Computed values

crystal; case; method; spin density integrated over the atom's Voronoi cell [electrons]
elemental silicon-I; Sc at an interstitial site, charge +2, spin 1/2, about C3v symmetry, nucleus: Si with 4 Si at 2.33 to 2.35 Å, 4.82 Å from the atom with the most spin; r²SCAN on HSE06 geometries; 0.001
4H-carborundum; pair made of a missing C atom and F on the C site, 4H polytype, charge +2, spin 1/2, on the quasi-cubic site of C and the quasi-cubic site of C, about C1 symmetry, nucleus: Si with 3 C at 1.86 to 1.91 Å and 1 Si at 2.60 Å, 3.2 Å from the atom with the most spin; r²SCAN on HSE06 geometries; 0.190